Simulation summary

Q: What does the study of doping limits (r2SCAN+rVV10, against HSE06's band edges) give for monoclinic Cu₂Al₂Si₅Se₆S₄ [C2, monoclinic]?
A: The p-type doping limit above the valence-band top is 0.82 eV, the n-type doping limit below the conduction-band bottom is 0.67 eV and the lower doping limit is 0.67 eV.